Calculated properties

vdW-DF-C09 predicts that tetragonal MnPb2NSb (P4/mmm) (lattice parameters set to Pb2CaNSb values) has an electronic density of states near the Fermi level (within about 0.2 eV) of 0.431 states/eV per atom, a degree of spin polarisation around EF of -13.28 % and a largest single-site spin moment (m_max) of 4.446 Bohr magnetons.
DFT (PBEsol) predicts that trigonal Zn3Ni2MgSi2 (P3m1) has a volume per atom of 14 Å3/atom.
EAM (force field) gives rhombohedral MoTa7 (R-3m) (uniaxial ε_[1-100] = +3.6%, ε⊥ = 0) an E(ε) − E(0) of 20.44 meV per atom and a longitudinal stress in uniaxial tension (+) or compression (−) of 9.927 GPa.
DFT (PBEsol) predicts that hexagonal RuN3O3Br (P63mc) (lattice parameters set to FeN3O3Br values) (remark: doubtful) has a me* of 9.14 m₀.